compound & space group & system & theory & remark & result \\
\hline
intermetallic MnCoGa$_{2}$ & P4/mmm, no. 123 & (001)-oriented surface, outermost layer half a layer of Mn, subsurface Ga & r2SCAN meta-GGA & - & local magnetic moment of the topmost Mn atoms 4.02 μ_B; local magnetic moment of the topmost Co atoms 0.69 μ_B \\
ZnC$_{6}$H$_{2}$O$_{4}$N$_{2}$·2H$_{2}$O & P$\bar{1}$, no. 2 & V$_{\mathrm{N}}$ defect & r2SCAN+rVV10 with HSE06 band edges & further charges may be stable & no. of unpaired e⁻ (charge 0) 1; no. of unpaired e⁻ (charge -1) 0.00 \\
Nb3Au2 & I4/mmm & neutral Au vacancy, Au-rich & r2SCAN meta-GGA & - & formation energy without structural relaxation 1.99 eV; change in total magnetization 0.0 μ_B \\
half-Heusler RhScTe & - & (111)-oriented surface, outermost layer half a layer of Te, subsurface Rh & r2SCAN meta-GGA & - & vacuum work function 4.9 eV \\
Rb$_{2}$NaAl$_{6}$F$_{21}$ (rubidium sodium aluminum fluoride) & C2, no. 5 & - & r2SCAN meta-GGA & - & d$_{NN}$(Al–F) 1.74 Å; d$_{NN}$(Na–F) 2.27 Å; d$_{NN}$(Rb–F) 2.85 Å \\
intermetallic BaSr$_{2}$Zn$_{2}$Ga$_{2}$ & R$\bar{3}$m, no. 166 & - & r2SCAN+rVV10 & - & relaxation strain of the exfoliated layer 1.6 %; centre-to-centre layer separation in the crystal 12.85 Å; shortest interlayer contact 4.58 Å \\
Sr$_{3}$CaHf$_{4}$O$_{12}$ (strontium calcium hafnium oxide) & Pm, no. 6 & La$_{\mathrm{Sr}}$ defect, 1a site, fractional coordinates 0.48, 0, 0.51, growth limit where the defect forms most readily & r2SCAN with HSE06 band edges & further charges may be stable & defect formation enthalpy with the Fermi energy at midgap -1.86 eV \\
hafnon (hafnium orthosilicate) & - & Al$_{\mathrm{i}}$ defect, at the defect's most favorable μ limit & r2SCAN with HSE06 band edges & - & defect formation enthalpy with the Fermi energy at midgap 2.64 eV \\
Ba$_{2}$Cu$_{3}$VS$_{6}$ (barium copper vanadium sulfide) & C2/c, no. 15 & (100)-oriented surface, outermost layer Ba, subsurface 3 S & r2SCAN meta-GGA & - & out-of-plane displacement of outer barium atoms (positive away from the slab centre) -0.68 Å \\
ScSb$_{3}$Te$_{6}$ & R$\bar{3}$m, no. 166 & V$_{\mathrm{Sc}}$ defect & r2SCAN+rVV10 with HSE06 band edges & - & ZPL energy for hole capture by the 0 charge state 0.64 eV; lattice reorganization energy λ (h⁺ capture, initial q = 0) 0.26 eV; average phonon energy ⟨ħω⟩ for hole trapping at a defect of charge 0 10 meV; lower bound to the Huang-Rhys S factor for hole capture at a centre in charge state 0 24.5; classical activation barrier to radiationless hole capture at a centre of charge 0 0.15 eV; photoluminescence peak energy for radiative recombination of a valence-band hole with the defect in charge state 0 0.39 eV \\
CaRh$_{2}$Ge$_{2}$ (calcium rhodium germanide) & I4/mmm, no. 139 & (001)-oriented surface, outermost layer half a layer of Ca, subsurface Ge & r2SCAN meta-GGA & - & out-of-plane displacement of outer calcium atoms (positive away from the slab centre) -0.40 Å \\
CdMgSi$_{2}$P$_{4}$ & I$\bar{4}$, no. 82 & As$_{\mathrm{Si}}$ defect, Wyckoff position 2d (0, 0.5, 0.75) & r2SCAN with HSE06 band edges & - & ZPL energy for hole capture by the 0 charge state 1.61 eV; lattice reorganization energy λ (h⁺ capture, initial q = 0) 0.22 eV; average phonon energy ⟨ħω⟩ for hole trapping at a defect of charge 0 38 meV; lower bound to the Huang-Rhys S factor for hole capture at a centre in charge state 0 5.8; classical activation barrier to radiationless hole capture at a centre of charge 0 2.22 eV; photoluminescence peak energy for radiative recombination of a valence-band hole with the defect in charge state 0 1.39 eV \\